Computed values

With r2SCAN, we obtain for β-SrCN2 (11-20) [R-3m] (outermost layer SrCN2, subsurface SrCN2) an E_surf of 0.65 J/m^2.
With r2SCAN, we obtain for orthorhombic OsPuB4 (010) [Cmmm] (outermost layer Pu, subsurface 2 B) a magnetic moment within the atomic spheres of the uppermost Pu atoms of 4.59 Bohr magnetons.